Relaxed structures from a DFT study of these cases:
- the Ti-S pair (Ti on Mo's site and S on Mo's site) in Mo (Im-3m); 108-site supercell
- Ti on Mo's site in Mo (Im-3m); 108-site supercell
- S on Mo's site in Mo (Im-3m); 108-site supercell

They can include metastable forms, forms that only their symmetry keeps from distorting, and reference structures, such as a clean host or a free molecule. Many lattices were held, and may come from another functional. Learned potentials proposed many of the starting structures, and made any amorphous part.

A supercell with Ti in place of Mo and S in place of Mo (106 Mo, 1 S and 1 Ti atoms), relaxed in r2SCAN:
108
Lattice="0 -9.4647 -9.4647 9.4647 -9.4647 0 -9.4647 -9.4647 0" pbc="T T T"
Mo 3.154 -18.928 -9.462
Mo -6.307 -15.774 -9.462
Mo -3.154 -15.781 -9.463
Mo 0.002 -15.776 -9.46
Mo 0.007 -12.621 -9.463
Mo -0.001 -9.467 -9.462
S -3.008 -22.232 -9.228
Ti -1.552 -23.687 -7.861
Mo 1.575 -23.667 -7.881
Mo -4.732 -20.507 -7.9
Mo -1.587 -20.526 -7.897
Mo 1.576 -20.505 -7.884
Mo 4.73 -20.505 -7.892
Mo -7.881 -17.358 -7.891
Mo -4.733 -17.351 -7.886
Mo -1.575 -17.356 -7.884
Mo 1.578 -17.352 -7.892
Mo 4.73 -17.351 -7.884
Mo 7.893 -17.35 -7.881
Mo -4.73 -14.197 -7.888
Mo -1.575 -14.199 -7.885
Mo 1.582 -14.2 -7.884
Mo 4.752 -14.188 -7.897
Mo -1.577 -11.045 -7.888
Mo 1.576 -11.042 -7.886
Mo 0.01 -22.082 -6.301
Mo -6.298 -18.941 -6.324
Mo -3.153 -18.933 -6.32
Mo -0.004 -18.931 -6.314
Mo 3.15 -18.925 -6.304
Mo -6.306 -15.783 -6.3
Mo -3.151 -15.776 -6.308
Mo 0.007 -15.782 -6.3
Mo 3.156 -15.77 -6.314
Mo 6.308 -15.784 -6.301
Mo -6.306 -12.622 -6.312
Mo -3.153 -12.622 -6.301
Mo 0.001 -12.623 -6.308
Mo 3.158 -12.621 -6.32
Mo 6.303 -12.613 -6.277
Mo -3.152 -9.468 -6.312
Mo 0.009 -9.468 -6.3
Mo 0.016 -6.326 -6.294
Mo -1.574 -20.504 -4.733
Mo 1.573 -20.513 -4.737
Mo -4.731 -17.352 -4.731
Mo -1.583 -17.351 -4.731
Mo 1.577 -17.351 -4.733
Mo 4.738 -17.348 -4.737
Mo -7.881 -14.194 -4.726
Mo -4.733 -14.197 -4.736
Mo -1.576 -14.198 -4.727
Mo 1.576 -14.191 -4.731
Mo 4.73 -14.2 -4.733
Mo 7.893 -14.203 -4.733
Mo -4.736 -11.038 -4.743
Mo -1.577 -11.042 -4.736
Mo 1.578 -11.044 -4.731
Mo 4.736 -11.046 -4.735
Mo -1.581 -7.894 -4.726
Mo 1.571 -7.881 -4.74
Mo -3.153 -18.928 -3.157
Mo 0.006 -18.922 -3.161
Mo -3.155 -15.764 -3.15
Mo 3.148 -15.781 -3.161
Mo -6.308 -12.619 -3.153
Mo -3.166 -12.608 -3.164
Mo -0.01 -12.62 -3.15
Mo 3.153 -12.621 -3.157
Mo 6.309 -12.619 -3.159
Mo -3.156 -9.467 -3.153
Mo 3.146 -9.456 -3.164
Mo -3.153 -6.308 -3.152
Mo 0.01 -6.319 -3.152
Mo -0.002 -3.156 -3.152
Mo -6.297 -15.76 -3.143
Mo -0.009 -15.766 -3.149
Mo -6.297 -9.478 -3.143
Mo -0.015 -9.477 -3.143
Mo -1.575 -17.352 -1.578
Mo 1.572 -17.347 -1.572
Mo -4.743 -14.193 -1.583
Mo -1.589 -14.186 -1.552
Mo 1.577 -14.199 -1.578
Mo 4.73 -14.193 -1.58
Mo -7.9 -11.036 -1.583
Mo -4.746 -11.028 -1.59
Mo -1.581 -11.032 -1.583
Mo 1.578 -11.045 -1.574
Mo 4.729 -11.039 -1.582
Mo 7.883 -11.039 -1.58
Mo -4.738 -7.875 -1.583
Mo -1.577 -7.881 -1.578
Mo 1.579 -7.888 -1.577
Mo 4.735 -7.888 -1.574
Mo -1.578 -4.732 -1.575
Mo 1.572 -4.733 -1.578
Mo 0.008 -15.783 -0.001
Mo -6.329 -12.609 -0.017
Mo 0.032 -12.61 -0.013
Mo 3.15 -12.619 -0.001
Mo -6.307 -9.468 -0.001
Mo -0.009 -9.467 0.001
Mo 6.309 -9.46 -0.001
Mo -3.165 -9.445 -0.017
Mo 3.158 -6.301 0.001
Mo 6.3 -6.341 -0.013
Mo -3.154 -3.156 0

A supercell with Ti in place of Mo and S in place of Mo (106 Mo, 1 S and 1 Ti atoms), relaxed in r2SCAN:
108
Lattice="0 -9.4647 -9.4647 9.4647 -9.4647 0 -9.4647 -9.4647 0" pbc="T T T"
Mo 3.156 -22.081 -9.459
Mo -3.158 -18.928 -9.459
Mo 0.003 -18.928 -9.459
Mo 6.307 -18.931 -9.459
Mo -6.308 -15.777 -9.459
Mo -3.155 -15.775 -9.463
Mo 0 -15.775 -9.463
Mo 3.153 -15.777 -9.459
Mo -3.155 -12.619 -9.463
Mo 0 -12.619 -9.463
Mo 3.153 -12.617 -9.459
Mo 0.003 -9.466 -9.459
Ti -1.577 -23.662 -7.889
Mo 1.571 -23.662 -7.891
Mo -4.734 -20.505 -7.89
Mo -1.577 -20.514 -7.891
Mo 1.579 -20.505 -7.89
Mo 4.727 -20.502 -7.877
Mo -7.886 -17.353 -7.89
Mo -4.738 -17.357 -7.877
Mo -1.577 -17.353 -7.887
Mo 1.583 -17.357 -7.877
Mo 4.731 -17.353 -7.89
Mo 7.887 -17.345 -7.891
Mo -4.733 -14.197 -7.887
Mo -1.577 -14.197 -7.877
Mo 1.579 -14.197 -7.887
Mo 4.739 -14.197 -7.891
Mo -1.577 -11.041 -7.887
Mo 1.583 -11.037 -7.877
Mo 0.007 -22.077 -6.307
Mo -3.151 -18.924 -6.307
Mo -0.004 -18.924 -6.307
Mo 3.155 -18.929 -6.311
Mo -6.304 -15.771 -6.307
Mo -3.154 -15.774 -6.31
Mo 0 -15.774 -6.31
Mo 3.149 -15.771 -6.307
Mo 6.302 -15.782 -6.307
Mo -6.304 -12.623 -6.307
Mo -3.154 -12.62 -6.31
Mo 0 -12.62 -6.31
Mo 3.149 -12.623 -6.307
Mo 6.302 -12.612 -6.307
Mo -3.151 -9.47 -6.307
Mo -0.004 -9.47 -6.307
Mo 3.155 -9.465 -6.311
Mo 0.007 -6.317 -6.307
Mo -1.577 -20.508 -4.735
Mo 1.582 -20.503 -4.741
Mo 4.728 -17.356 -4.741
Mo -4.72 -17.34 -4.718
Mo -1.577 -17.346 -4.729
Mo 1.566 -17.34 -4.718
Mo -7.888 -14.197 -4.735
Mo -4.726 -14.197 -4.729
Mo -1.577 -14.197 -4.732
Mo 1.571 -14.197 -4.729
Mo 4.733 -14.197 -4.735
Mo 7.887 -14.197 -4.746
Mo -4.72 -11.054 -4.718
Mo 1.566 -11.054 -4.718
Mo -1.577 -11.049 -4.729
Mo 4.728 -11.038 -4.741
Mo -1.577 -7.886 -4.735
Mo 1.582 -7.891 -4.741
Mo 0.001 -18.939 -3.157
Mo 3.164 -15.776 -3.157
Mo -6.319 -12.618 -3.157
Mo 3.164 -12.618 -3.157
Mo 6.312 -12.622 -3.153
Mo -6.31 -9.465 -3.154
Mo -3.156 -9.455 -3.157
Mo 0.001 -9.455 -3.157
Mo 3.155 -9.465 -3.154
Mo 6.309 -9.474 -3.157
Mo -3.153 -6.308 -3.153
Mo -0.002 -6.308 -3.153
Mo 3.145 -6.311 -3.157
Mo -0.002 -3.157 -3.153
Mo -3.158 -15.778 -3.148
Mo 0.003 -15.778 -3.148
Mo -3.158 -12.616 -3.148
Mo 0.003 -12.616 -3.148
Mo -1.577 -17.381 -1.6
Mo 1.569 -17.344 -1.574
Mo -4.761 -14.197 -1.6
Mo 1.607 -14.197 -1.6
Mo 4.726 -14.197 -1.578
Mo -4.724 -11.05 -1.574
Mo 1.569 -11.05 -1.574
Mo -7.885 -11.04 -1.577
Mo -1.577 -11.013 -1.6
Mo 4.73 -11.04 -1.577
Mo 7.887 -11.036 -1.578
Mo -4.735 -7.89 -1.577
Mo -1.577 -7.893 -1.578
Mo 1.58 -7.89 -1.577
Mo 4.74 -7.879 -1.574
Mo -1.577 -4.732 -1.576
Mo 1.584 -4.732 -1.578
S -1.577 -14.197 -1.176
Mo 0.009 -15.783 -0.016
Mo -3.164 -12.611 -0.016
Mo 0.009 -12.611 -0.016
Mo -6.31 -9.465 -0.002
Mo 3.155 -9.465 -0.002
Mo 6.301 -6.319 -0.016

A supercell with Ti in place of Mo and S in place of Mo (106 Mo, 1 S and 1 Ti atoms), relaxed in r2SCAN:
108
Lattice="0 -9.4647 -9.4647 9.4647 -9.4647 0 -9.4647 -9.4647 0" pbc="T T T"
Mo 3.153 -22.084 -9.463
Mo -6.308 -18.935 -9.461
Mo -0.004 -18.931 -9.461
Mo 3.157 -18.923 -9.461
Mo -6.312 -15.775 -9.463
Mo 0 -15.775 -9.463
Mo 0 -12.619 -9.463
Mo -0.004 -9.463 -9.461
Ti -1.569 -23.662 -7.894
Mo 1.584 -23.662 -7.86
Mo -4.727 -20.497 -7.878
Mo -1.573 -20.517 -7.889
Mo 1.579 -20.512 -7.892
Mo 4.721 -20.518 -7.898
Mo -1.586 -17.358 -7.881
Mo 1.576 -17.353 -7.886
Mo 4.737 -17.362 -7.878
Mo -7.885 -17.347 -7.892
Mo -4.743 -17.341 -7.898
Mo 7.891 -17.342 -7.889
Mo -4.736 -14.197 -7.893
Mo -1.578 -14.197 -7.887
Mo 1.577 -14.197 -7.881
Mo 4.743 -14.197 -7.887
Mo -1.586 -11.036 -7.881
Mo 1.576 -11.041 -7.886
Mo 0.004 -22.075 -6.304
Mo -3.153 -18.926 -6.311
Mo 0.004 -18.928 -6.31
Mo 3.153 -18.93 -6.311
Mo -6.305 -15.777 -6.305
Mo -3.155 -15.771 -6.312
Mo -0.003 -15.778 -6.307
Mo 3.155 -15.777 -6.316
Mo 6.302 -15.781 -6.301
Mo -6.305 -12.617 -6.305
Mo -3.155 -12.623 -6.312
Mo -0.003 -12.617 -6.307
Mo 3.155 -12.617 -6.316
Mo 6.302 -12.613 -6.301
Mo -3.153 -9.468 -6.311
Mo 0.004 -9.466 -6.31
Mo 3.153 -9.464 -6.311
Mo 0.004 -6.319 -6.304
Mo 1.592 -14.197 -4.762
Mo -1.586 -20.5 -4.737
Mo 1.57 -20.511 -4.738
Mo -4.728 -17.362 -4.739
Mo -1.573 -17.35 -4.729
Mo 1.581 -17.348 -4.724
Mo 4.726 -17.335 -4.725
Mo -7.887 -14.197 -4.739
Mo -4.731 -14.197 -4.732
Mo -1.571 -14.197 -4.73
Mo 4.726 -14.197 -4.725
Mo 7.887 -14.197 -4.743
Mo 4.726 -11.059 -4.725
Mo -4.728 -11.032 -4.739
Mo -1.573 -11.044 -4.729
Mo 1.581 -11.046 -4.724
Mo -1.586 -7.894 -4.737
Mo 1.57 -7.883 -4.738
Mo -0.005 -18.927 -3.158
Mo -3.154 -15.778 -3.161
Mo 3.149 -15.775 -3.157
Mo -6.309 -12.621 -3.154
Mo -3.154 -12.616 -3.161
Mo 3.149 -12.619 -3.157
Mo 6.311 -12.619 -3.154
Mo -6.308 -9.47 -3.157
Mo -3.154 -9.463 -3.152
Mo -0.005 -9.467 -3.158
Mo 3.157 -9.46 -3.157
Mo 6.31 -9.467 -3.152
Mo -3.153 -6.31 -3.154
Mo -0.001 -6.31 -3.154
Mo 3.156 -6.308 -3.154
Mo -0.001 -3.154 -3.154
Mo 0.009 -15.761 -3.146
Mo 0.009 -12.633 -3.146
Mo 1.587 -17.377 -1.572
Mo -1.571 -17.349 -1.578
Mo -4.728 -14.197 -1.579
Mo -1.619 -14.197 -1.57
S 1.361 -14.197 -1.58
Mo 4.74 -14.197 -1.578
Mo -7.886 -11.034 -1.579
Mo -4.725 -11.047 -1.572
Mo -1.571 -11.045 -1.578
Mo 1.587 -11.017 -1.572
Mo 4.725 -11.047 -1.579
Mo 7.887 -11.041 -1.578
Mo -4.739 -7.883 -1.579
Mo -1.578 -7.888 -1.578
Mo 1.579 -7.896 -1.579
Mo 4.739 -7.883 -1.572
Mo -1.588 -4.732 -1.578
Mo 1.576 -4.732 -1.578
Mo 0.018 -15.772 -0.02
Mo -3.163 -12.609 -0.004
Mo 0.018 -12.622 -0.02
Mo -3.155 -9.461 -0.002
Mo 6.309 -9.469 -0.002
Mo -3.153 -6.311 0.001
Mo 3.154 -6.308 0
Mo 6.302 -6.32 -0.004
Mo -3.153 -3.154 0.001
Mo 3.154 -3.156 0
